Calculated properties

## cyclo[C(O)CCHCHCCCH₂CH₂] surface species on iridium (100)
rev-vdW-DF2 results
d(O_ads–Ir_surf), shortest: 2.17 angstrom
d(C_ads–Ir_surf), shortest: 1.96 angstrom
r(O–C) within the adsorbate: 1.39 angstrom
length of the longest C-C bond within the adsorbed species: 1.55 angstrom